First-principles data

1. monoclinic C₁₄H₁₁O₄Rb in C2/c: r²SCAN+rVV10 hole mass (along b) 1.0 m_e, hole mass (along c) 19 m_e
2. monoclinic CePu₃Br₈ in C2/m: r²SCAN+rVV10 electrons per atom (filled shells, Ce 5d) 1.5, band centre from the Fermi level (filled shells, Ce 5d) -4.13 eV, electrons per atom (filled shells, Ce 4f) 1.4, band centre from the Fermi level (filled shells, Ce 4f) -0.16 eV, electrons per atom (filled shells, Pu 6d) 1.5, electrons per atom (filled shells, Pu 5f) 5.7
3. tetragonal Sr₂Rh₄CuSn₃ in P-4m2: r2SCAN absorption of a small sphere in water (400 to 700 nm) 21 μm²/μm³, absorption of a small sphere in water (700 to 1350 nm) 6.2 μm²/μm³
4. tetragonal KEuFe₄P₄ in P4/mmm, europium-151 Mössbauer spectra: r2SCAN isomer shift against EuF3 (Eu) -9.2 mm/s, quadrupole coupling (Eu) -4.05 mm/s, field gradient Vzz (Eu) -3.22 ×10²¹ V/m², field gradient's asymmetry (Eu) 0.12